First-principles data

We ran DFT (r2SCAN) on Ru substituting for Ir in HfMnIr2 (Fm-3m) (1 in 16) and found that its DOS within ~0.4 eV of E$_{F}$ is 0.189 states/eV per atom, its spin polarisation of the electronic states near the Fermi level is 56.23 %, its net spin magnetic moment per cell is 39.39 μ_B and its largest atomic spin magnetic moment is 4.149 μ_B.
When FeBiO4 (I41md) is calculated with DFT (PBEsol), the DOS within ~0.4 eV of E$_{F}$ is 0.215 states/eV per atom, the spin polarisation of the electronic states near the Fermi level is -32.74 % and the largest atomic spin magnetic moment is 2.546 μ_B.
We ran DFT (r2SCAN) on monoclinic TaSn$_{3}$Te$_{4}$S$_{2}$Se$_{2}$ (Pm) and found that its DOS within ~0.4 eV of E$_{F}$ is 0.282 states/eV per atom.
We ran DFT (r2SCAN) on Al-site Sn (Sn$_{\mathrm{Al}}$) in tetragonal TiCo$_{2}$Al$_{2}$ (I4/mmm) (site fraction 1/10) and found that its DOS within ~0.4 eV of E$_{F}$ is 0.781 states/eV per atom, its spin polarisation of the electronic states near the Fermi level is -37.48 %, its net spin magnetic moment per cell is 15.94 μ_B and its largest atomic spin magnetic moment is 1.631 μ_B.
We ran DFT (LDA) on Ga substituting for In in InAl2C (P63/mmc) (1 in 8) and found that its DOS within ~0.4 eV of E$_{F}$ is 0.175 states/eV per atom.
When orthorhombic Ta$_{3}$NbPt$_{5}$ (Imm2) is calculated with DFT (r2SCAN), the DOS within ~0.4 eV of E$_{F}$ is 0.846 states/eV per atom and the energy relative to the composition-weighted average of Ta$_{4}$Pt$_{5}$ and Nb$_{4}$Pt$_{5}$ in their I4/mmm forms is -2.266 meV per atom.
When Ta-site Zr (Zr$_{\mathrm{Ta}}$) (site 2 of 2) in orthorhombic HfTa$_{2}$NbC$_{4}$ (Pmm2) (site fraction 1/8) is calculated with hybrid DFT (HSE06), the DOS within ~0.4 eV of E$_{F}$ is 0.263 states/eV per atom.
When neutral C in an interstitial position (C$_{\mathrm{i}}$) in tetragonal AuAl (P4/nmm) (supercell of 32 atoms) is calculated with N12, the DOS within ~0.4 eV of E$_{F}$ is 0.245 states/eV per atom.